compound & symmetry & case & theory & remark & γ_surf [J/m2] \\
\hline
double perovskite La2MgGeO6(11-20) slab & - & - & r2SCAN & - & 1.2 \\
Hf-Ni-Al compound Hf6NiAl2 & P-62m & (20-21) surface, non-spin-polarized & r2SCAN & - & 2.1 \\
silver tantalum fluoride (AgTaF6) & R-3 & (11-26) surface & r2SCAN+rVV10 & - & 0.3 \\
magnesium nickel manganese oxide (Mg3Ni3MnO8) & C2/m & (001) surface & r2SCAN+U & - & 1.2 \\
sodium platinum selenide (Na2PtSe2) & Cmc21 & (001) surface & r2SCAN+rVV10 & - & 0.3 \\
barium lanthanum oxide (BaLa2O4) & Fd-3m & (211) surface & r2SCAN & may be polar & 0.9 \\
Na2Zn2Si2O7(110) slab & C2221 & - & r2SCAN & - & 0.8 \\
Mn-Pd compound Mn3Pd7 & C2/m & (31-1) surface & r2SCAN & - & 1.8 \\
LiAuSe2 & C2/m & (20-1) surface & r2SCAN+rVV10 & - & 0.4 \\
GaSiO3(11-20) slab & P-31m & - & r2SCAN & - & 1.3 \\
magnesium zirconium hydride (MgZr2H6) & P-3m1 & (01-11) surface & r2SCAN & - & 1.1 \\
KScSiO4(010) slab & Pnma & - & r2SCAN & - & 0.4 \\
barium cobalt hydride (Ba2CoH6) & Fm-3m & (551) surface & r2SCAN & - & 0.6 \\
V6GeP & Pm-3 & (201) surface & r2SCAN & - & 2.5 \\
potassium bismuth telluride (KBiTe2) & R-3m & (10-14) surface & r2SCAN+rVV10 & - & 0.3 \\
gadolinium telluride (Gd3Te4) & I4/mmm & (100) surface & r2SCAN+rVV10 & - & 0.5 \\